Computed values

## NaCdIn₂(PO₄)₃ (#15), (110)-oriented surface
r2SCAN+rVV10 results
semilocal IP: 7.57 eV
EA (semi-local DFT): 3.60 eV

## Rb₂LiY₄CuTa₈O₂₈ (#5), (100)-oriented surface
r²SCAN results
semilocal IP: 2.91 eV
EA (semi-local DFT): 0.86 eV

## Ra₂PO₂N₂H (#62), (001)-oriented surface
r2SCAN+rVV10 results
semilocal IP: 2.78 eV
EA (semi-local DFT): -0.86 eV

## K₂Zn₂₁Se₂₂ (#115), (001)-oriented surface
r2SCAN+rVV10 results
semilocal IP: 1.61 eV
EA (semi-local DFT): -0.06 eV

## Ge(SO4)(SeO3) (P-3), (0001) surface
r2SCAN+rVV10 results
semilocal IP: 9.93 eV
EA (semi-local DFT): 6.19 eV

## SrPr₂Sc₂O₇ (#36), (100)-oriented surface, against: Si
r2SCAN+rVV10 results
remark: from the mean of two faces 0.5 eV apart; about 0.4 eV less on a face of like energy; 4f levels left out
semilocal IP: 4.86 eV
EA (semi-local DFT): 0.42 eV

## Na₆BiNb₅F₃₆ (#1), (001)-oriented surface
r2SCAN+rVV10 results
remark: from the mean of two unlike faces
semilocal IP: 11.01 eV
EA (semi-local DFT): 7.22 eV

## LiBiTiO4 (P21/c), (100) surface, against: CdTe
r2SCAN+rVV10 results
semilocal IP: 4.77 eV
EA (semi-local DFT): 2.14 eV

## Ra₂Bi₂O₇ (#74), (110)-oriented surface, against: TiO2
r2SCAN+rVV10 results
semilocal IP: 6.12 eV
EA (semi-local DFT): 5.71 eV

## Ba₂SnB₆O₆S₆ (#148), (011̄5)-oriented surface
r²SCAN results
semilocal IP: 5.19 eV
EA (semi-local DFT): 2.36 eV

## GaGeAsO₆ (#102), (100)-oriented surface
r²SCAN results
semilocal IP: 8.56 eV
EA (semi-local DFT): 6.60 eV

## Ba₂BeSiO₂N₂ (#36), (010)-oriented surface
r2SCAN+rVV10 results
semilocal IP: 1.39 eV
EA (semi-local DFT): -1.68 eV

## Ca4Bi9CdSbO30 (P3), (0001) surface
r²SCAN results
semilocal IP: 8.01 eV
EA (semi-local DFT): 6.29 eV

## lutetium orthoaluminate (LuAlO₃) (#62), (100)-oriented surface, against: InP
r²SCAN results
remark: about 0.6 eV less on a face of like energy
semilocal IP: 7.08 eV
EA (semi-local DFT): 0.33 eV

## Cd2Si2SbAs3 (C2), (110) surface, against: TiO2
r2SCAN+rVV10 results
semilocal IP: 5.01 eV
EA (semi-local DFT): 4.22 eV

## MnReAsO₇ (#147), (0001)-oriented surface
r2SCAN+U+rVV10 results
semilocal IP: 8.18 eV
EA (semi-local DFT): 5.89 eV

## InBrCl₂ (#66), (111)-oriented surface
r2SCAN+rVV10 results
semilocal IP: 8.30 eV
EA (semi-local DFT): 4.75 eV

## TlIn₄Al₅F₃₀ (#2), (001)-oriented surface
r2SCAN+rVV10 results
remark: from the mean of two faces 0.5 eV apart
semilocal IP: 10.84 eV
EA (semi-local DFT): 6.27 eV

## Ti2WO7 (P21/m), (001) surface
r2SCAN+rVV10 results
semilocal IP: 9.15 eV
EA (semi-local DFT): 7.18 eV

## lithium metaantimonate (LiSbO₃) (#148), (0001)-oriented surface, against: InP
r2SCAN+rVV10 results
semilocal IP: 7.26 eV
EA (semi-local DFT): 3.50 eV

## Ba6Al2O9 (I4/m), (101) surface
r2SCAN+rVV10 results
semilocal IP: 4.42 eV
EA (semi-local DFT): 1.52 eV

## Cs₂SiAsP (#12), (001)-oriented surface
r2SCAN+rVV10 results
remark: about 0.6 eV less on a face of like energy
semilocal IP: 2.05 eV
EA (semi-local DFT): 0.56 eV

## RbZnAlF₆ (#62), (011)-oriented surface
r2SCAN+rVV10 results
remark: from the mean of two faces 0.7 eV apart; about 0.4 eV less on a face of like energy
semilocal IP: 8.16 eV
EA (semi-local DFT): 2.32 eV

## LiBa4SbTe3 (P3m1), (11-20) surface
r2SCAN+rVV10 results
remark: a learned potential puts a cut that couldn't be used 0.14 J/m² lower
semilocal IP: 3.67 eV
EA (semi-local DFT): 2.38 eV